Calculated properties

PBE0-D3(BJ)//ωB97X-D3(BJ) predicts that the exchange reaction Ga(CH3)3(g) + BBr3(g) → Ga(CH3)2Br(g) + BBr2CH3(g) (remark: not checked against measurements) has an enthalpy change of the reaction at 298 K of -113.3 kJ/mol.
r2SCAN-D4//ωB97X-D3(BJ) predicts that the abstraction reaction SiF4 + GeH3 → SiF3 + GeH3F in the gas phase has an enthalpy change of the reaction at 298 K of 146.9 kJ/mol.
PW6B95-D3(BJ)//ωB97X-D3(BJ) predicts that the gas-phase abstraction Cu(CH3NC(CH3)NCH3) + H → Cu(CH3NC(CH2)NCH3) + H2 (Me-amd: N,N'-dimethylacetamidinate) (remark: the same calculation in ωB97M-V missed its lab check on transition metals' reaction enthalpies) has an enthalpy change of the reaction at 298 K of -32.7 kJ/mol.
ωB97M-V//ωB97X-D3(BJ) gives CpNiNO + N2H4 → Ni(NH2NH)(NO) + CpH (gas phase) (remark: this method missed its lab check on transition metals' reaction enthalpies; spin-contaminated) an enthalpy change of the reaction at 298 K of 134.8 kJ/mol, a Gibbs free energy of reaction at 100 °C and 1 bar of 120.0 kJ/mol, a Gibbs free energy of reaction at 200 °C and 1 bar of 116.0 kJ/mol, a Gibbs free energy of reaction at 300 °C and 1 bar of 112.0 kJ/mol and a Gibbs free energy of reaction at 400 °C and 1 bar of 108.0 kJ/mol.
PW6B95-D3(BJ)//ωB97X-D3(BJ) predicts that the gas-phase abstraction Ti(CH3)2Cp2 + NH2 → Ti(CH2)(CH3)Cp2 + NH3 (remark: the same calculation in ωB97M-V missed its lab check on transition metals' reaction enthalpies) has an enthalpy change of the reaction at 298 K of -44.7 kJ/mol.
ωB97M-V//ωB97X-D3(BJ) gives the gas-phase protolysis Ir(CH2CHCHCH2)Cp + HCl → Ir(CH2CHCHCH2)Cl + CpH (remark: this method missed its lab check on transition metals' reaction enthalpies) an enthalpy change of the reaction at 298 K of 114.2 kJ/mol, a Gibbs free energy of reaction at 100 °C and 1 bar of 95.7 kJ/mol, a Gibbs free energy of reaction at 200 °C and 1 bar of 91.0 kJ/mol, a Gibbs free energy of reaction at 300 °C and 1 bar of 86.7 kJ/mol and a Gibbs free energy of reaction at 400 °C and 1 bar of 82.5 kJ/mol.
r2SCAN-D4//ωB97X-D3(BJ) gives the gas-phase protolysis ScCp2Cl + CH3OH → Sc(CH3O)Cp2 + HCl (remark: the same calculation in ωB97M-V missed its lab check on transition metals' reaction enthalpies) an enthalpy change of the reaction at 298 K of 47.8 kJ/mol.
r2SCAN-D4//ωB97X-D3(BJ) gives the gas-phase abstraction Ti(CH3CH(CH3)O)4 + OH → Ti(CH3CH(CH3)O)3(CH3C(CH3)O) + H2O (remark: the same calculation in ωB97M-V missed its lab check on transition metals' reaction enthalpies) an enthalpy change of the reaction at 298 K of -127.8 kJ/mol.
PW6B95-D3(BJ)//ωB97X-D3(BJ) gives the gas-phase protolysis W(CH3)4(NH2)2 + NH3 → W(CH3)3(NH2)3 + CH4 (remark: the same calculation in ωB97M-V missed its lab check on transition metals' reaction enthalpies) an enthalpy change of the reaction at 298 K of -102.6 kJ/mol.
r2SCAN-D4//ωB97X-D3(BJ) predicts that the exchange reaction Hf(CH3)3Cl(g) + Al(CH3)3(g) → Hf(CH3)4(g) + Al(CH3)2Cl(g) (remark: not checked against measurements) has an enthalpy change of the reaction at 298 K of 41.9 kJ/mol.
CCSD(T)//ωB97X-D3(BJ) predicts that the gas-phase reaction TaH2F3 + H2 → TaH3F2 + HF (remark: the same calculation in ωB97M-V missed its lab check on transition metals' reaction enthalpies) has an enthalpy change of the reaction at 298 K of 151.1 kJ/mol.
ωB97M-V//ωB97X-D3(BJ) gives the gas-phase insertion TaH3Cp2 + SiHCl → TaH2(SiH2Cl)Cp2 (remark: this method missed its lab check on transition metals' reaction enthalpies) an enthalpy change of the reaction at 298 K of -253.1 kJ/mol, a Gibbs free energy of reaction at 100 °C and 1 bar of -184.1 kJ/mol, a Gibbs free energy of reaction at 200 °C and 1 bar of -165.3 kJ/mol, a Gibbs free energy of reaction at 300 °C and 1 bar of -146.6 kJ/mol and a Gibbs free energy of reaction at 400 °C and 1 bar of -128.1 kJ/mol.
ωB97M-V//ωB97X-D3(BJ) predicts that the gas-phase protolysis MgCp2 + N2H4 → Mg(NH2NH)Cp + CpH has an enthalpy change of the reaction at 298 K of 80.0 kJ/mol, a Gibbs free energy of reaction at 100 °C and 1 bar of 64.9 kJ/mol, a Gibbs free energy of reaction at 200 °C and 1 bar of 60.7 kJ/mol, a Gibbs free energy of reaction at 300 °C and 1 bar of 56.5 kJ/mol and a Gibbs free energy of reaction at 400 °C and 1 bar of 52.2 kJ/mol.
CCSD(T)//ωB97X-D3(BJ) gives the gas-phase reaction SnH2(CH3)2 + H2 → SnH3(CH3) + CH4 an enthalpy change of the reaction at 298 K of -29.2 kJ/mol.
r2SCAN-D4//ωB97X-D3(BJ) gives the protolysis reaction MoI4(g) + (CH3)3CNH2(g) → Mo((CH3)3CNH)I3(g) + HI(g) (remark: the same calculation in ωB97M-V missed its lab check on transition metals' reaction enthalpies) an enthalpy change of the reaction at 298 K of 26.0 kJ/mol.
CCSD(T)//ωB97X-D3(BJ) gives the gas-phase oxidative addition Rh(CH2CHCH2)(CO) + CH3OH → RhH(CH2CHCH2)(CH3O)(CO) (remark: the same calculation in ωB97M-V missed its lab check on transition metals' reaction enthalpies) an enthalpy change of the reaction at 298 K of 3.6 kJ/mol.
r2SCAN-D4//ωB97X-D3(BJ) gives the gas-phase ligand exchange CoCp2 + Al(CH3)3 → Co(CH3)Cp + Al(CH3)2Cp (remark: not checked against measurements) an enthalpy change of the reaction at 298 K of 141.5 kJ/mol.
PW6B95-D3(BJ)//ωB97X-D3(BJ) gives the abstraction reaction Si(OCH3)4 + OH → Si(OCH2)(OCH3)3 + H2O in the gas phase an enthalpy change of the reaction at 298 K of -86.1 kJ/mol.
ωB97M-V//ωB97X-D3(BJ) predicts that the gas-phase reaction RhCl(CO)2 + CH3SH → Rh(CH3S)(CO)2 + HCl (remark: this method missed its lab check on transition metals' reaction enthalpies) has an enthalpy change of the reaction at 298 K of 5.0 kJ/mol, a Gibbs free energy of reaction at 100 °C and 1 bar of 19.0 kJ/mol, a Gibbs free energy of reaction at 200 °C and 1 bar of 22.8 kJ/mol, a Gibbs free energy of reaction at 300 °C and 1 bar of 26.4 kJ/mol and a Gibbs free energy of reaction at 400 °C and 1 bar of 30.0 kJ/mol.
ωB97M-V//ωB97X-D3(BJ) predicts that the gas-phase ligand exchange PtCl2(CO)2 + In(CH3)3 → Pt(CH3)Cl(CO)2 + In(CH3)2Cl (remark: not checked against measurements) has an enthalpy change of the reaction at 298 K of -99.2 kJ/mol, a Gibbs free energy of reaction at 100 °C and 1 bar of -99.0 kJ/mol, a Gibbs free energy of reaction at 200 °C and 1 bar of -99.0 kJ/mol, a Gibbs free energy of reaction at 300 °C and 1 bar of -99.0 kJ/mol and a Gibbs free energy of reaction at 400 °C and 1 bar of -98.9 kJ/mol.
ωB97M-V//ωB97X-D3(BJ) predicts that the exchange reaction PtF6(g) + BCl3(g) → PtClF5(g) + BCl2F(g) (remark: not checked against measurements; strong spin-orbit coupling is left out) has an enthalpy change of the reaction at 298 K of -140.5 kJ/mol, a Gibbs free energy of reaction at 100 °C and 1 bar of -150.2 kJ/mol, a Gibbs free energy of reaction at 200 °C and 1 bar of -152.8 kJ/mol, a Gibbs free energy of reaction at 300 °C and 1 bar of -155.3 kJ/mol and a Gibbs free energy of reaction at 400 °C and 1 bar of -157.9 kJ/mol.
r2SCAN-D4//ωB97X-D3(BJ) gives the gas-phase ligand exchange Cu(dmap)2 + SiH(CH3)3 → CuH(dmap) + Si(CH3)3(OCH(CH2N(CH3)2)(CH3)) (dmap: 1-dimethylamino-2-propoxide) (remark: not checked against measurements) an enthalpy change of the reaction at 298 K of 44.3 kJ/mol.
r2SCAN-D4//ωB97X-D3(BJ) gives the gas-phase abstraction Ru(PhEt)(chd) + F → Ru(cyclo[C(CH2CH2)CHCHCHCHCH])(chd) + HF (PhEt: ethylbenzene, chd: 1,3-cyclohexadiene) (remark: the same calculation in ωB97M-V missed its lab check on transition metals' reaction enthalpies) an enthalpy change of the reaction at 298 K of -152.9 kJ/mol.
PW6B95-D3(BJ)//ωB97X-D3(BJ) gives the exchange reaction ReF6(g) + AlI3(g) → ReF5I(g) + AlFI2(g) (remark: not checked against measurements; strong spin-orbit coupling is left out) an enthalpy change of the reaction at 298 K of -28.1 kJ/mol.